Formula & Symmetry & System & Functional & Remark & Result \\
\hline
Pt6GeSi2 & P-62m & (0001) biaxial strain, ε = +2% & PBE & doubtful & ΔE vs. the undeformed cell 4.092 meV/atom \\
HfSnSe4 & C2/m & (100) biaxial strain, ε = +3.6% & PBE+D3(BJ) & - & ΔE vs. the undeformed cell 22.79 meV/atom; mean in-plane normal stress in the tension-positive convention 3.859 GPa \\